Ta3NbW2C3 (space group P3m1), P3m1 configuration, 25% heteroatomic pairs | LDA | density of states within about 0.4 eV of the Fermi energy: 0.356 states/eV per atom
Mo2NbSnS8 (space group Amm2) | OFR2 | density of states within about 0.4 eV of the Fermi energy: 0.416 states/eV per atom
Sn2VReS8 (space group Imm2) | TASK | density of states within about 0.4 eV of the Fermi energy: 0.133 states/eV per atom
Mn3Pt (space group P-4m2) | mBEEF | density of states within about 0.4 eV of the Fermi energy: 0.611 states/eV per atom | maximum atom-resolved spin moment: 3.579 μB; vs experimental value: Mn3Pt (phase not stated): ordered moment = 3 μB (for Mn, triangular structure, neutron diffraction)
Y3P2Bi (space group P-3m1) | r²SCAN | density of states within about 0.4 eV of the Fermi energy: 0.206 states/eV per atom
Pb2CdSnTe4 (space group Imma), Imma configuration, 46% heteroatomic pairs | BEEF-vdW (remark: doubtful) | density of states within about 0.4 eV of the Fermi energy: 0.150 states/eV per atom
cementite-type trinickel carbide | PBEsol | density of states within about 0.4 eV of the Fermi energy: 0.672 states/eV per atom | relative energy E_rel (reference: R-3c structure): 19.32 meV atom⁻¹
Al8N2P4SbAs (space group Amm2), -0.75% uniaxial strain along [001] | HSE06 | density of states within about 0.4 eV of the Fermi energy: 0.026 states/eV per atom
Co8BC3 (space group C2/m), without spin polarization | r²SCAN | density of states within about 0.4 eV of the Fermi energy: 1.036 states/eV per atom | energy relative to the ferromagnetically initialized state: 31.72 meV per Co atom
Ir3CuAl4 (space group I4/mmm), I4/mmm configuration, 42% heteroatomic pairs | OFR2 | density of states within about 0.4 eV of the Fermi energy: 0.275 states/eV per atom
Ta2Ir5RuGe4 (space group I4/mmm) | r²SCAN | density of states within about 0.4 eV of the Fermi energy: 0.400 states/eV per atom
NbW2MoS8 (space group Pmm2), [001]–[100] shear strain: +2.4% | rev-vdW-DF2 | density of states within about 0.4 eV of the Fermi energy: 0.298 states/eV per atom | energy relative to the unstrained structure: 2.660 meV atom⁻¹ | shear stress σs: 1.977 GPa
C20H20F6O4PS12 (space group P-1), -1.5% uniaxial strain along [010] | r2SCAN+D3(BJ) | density of states within about 0.4 eV of the Fermi energy: 0.067 states/eV per atom
Hf3Ti2Se9Te (space group P3m1), under an applied pressure of 3 GPa | rev-vdW-DF2 | density of states within about 0.4 eV of the Fermi energy: 0.277 states/eV per atom
NiAg (space group Pmma), spins alternating (010) planes | PBEsol (remark: doubtful) | density of states within about 0.4 eV of the Fermi energy: 1.488 states/eV per atom | maximum atom-resolved spin moment: 0.333 μB
C4H2N2Se4 (space group P21/c), under an applied pressure of 4.5 GPa | rVV10 | density of states within about 0.4 eV of the Fermi energy: 0.252 states/eV per atom
Hf4SnSe5Te5 (space group P3m1) | rev-vdW-DF2 | density of states within about 0.4 eV of the Fermi energy: 0.280 states/eV per atom
Ni2MnFe (space group Pmm2) | r²SCAN | density of states within about 0.4 eV of the Fermi energy: 0.747 states/eV per atom | spin polarization P close to the Fermi level: -27.57 % | maximum atom-resolved spin moment: 3.300 μB
PdMoO4 (space group P2/c) | MS2 | density of states within about 0.4 eV of the Fermi energy: 0.401 states/eV per atom
TiMo3Ge8 (space group Pm) | r²SCAN | density of states within about 0.4 eV of the Fermi energy: 0.383 states/eV per atom
SrMg2Rh4Si4 (space group I-42m), under an applied pressure of 5 GPa | TM | density of states within about 0.4 eV of the Fermi energy: 0.349 states/eV per atom
TaVNi12In2 (space group I4/mmm) | PBEsol | density of states within about 0.4 eV of the Fermi energy: 0.567 states/eV per atom
CrPd9Ag2 (space group P4/mmm), without spin polarization | PBEsol | density of states within about 0.4 eV of the Fermi energy: 1.275 states/eV per atom | energy difference ΔE relative to the ferromagnetically initialised solution: 498.7 meV per Cr atom
TaNbSe5 (space group C2/m) | r²SCAN | density of states within about 0.4 eV of the Fermi energy: 0.544 states/eV per atom
C20H16Br4InS8Se8 (space group P-1), under an applied pressure of 1 GPa | r2SCAN+D3(BJ) | density of states within about 0.4 eV of the Fermi energy: 0.064 states/eV per atom
NbW4Si3C8 (space group P3m1) | HSE06 | density of states within about 0.4 eV of the Fermi energy: 0.345 states/eV per atom
Zr5BSn3 (space group P63/mcm), [1-100] axis strained by +1%, remaining dimensions unchanged | PBEsol | density of states within about 0.4 eV of the Fermi energy: 0.592 states/eV per atom | energy relative to the unstrained structure: 1.318 meV atom⁻¹ | uniaxial stress (tension positive): 2.336 GPa
NbMoSe4 (space group P-3m1), +1.5% [11-20] uniaxial strain | rev-vdW-DF2 | density of states within about 0.4 eV of the Fermi energy: 0.413 states/eV per atom | energy relative to the unstrained structure: 1.947 meV atom⁻¹ | uniaxial stress (tension positive): 2.017 GPa
Nb6C5N (space group P-31m) | PBEsol | density of states within about 0.4 eV of the Fermi energy: 0.426 states/eV per atom
InPd4BiSb2 (space group Cc) | HISS | density of states within about 0.4 eV of the Fermi energy: 0.321 states/eV per atom
Ca4PtAg (space group C2/c), (001) plane strained biaxially by +1.6% | r²SCAN | density of states within about 0.4 eV of the Fermi energy: 0.608 states/eV per atom | energy relative to the unstrained structure: 2.554 meV atom⁻¹ | mean in-plane stress (negative in compression): 0.877 GPa
SrCuZnAs2 (space group F222), I-4m2 ordering | r²SCAN | density of states within about 0.4 eV of the Fermi energy: 0.359 states/eV per atom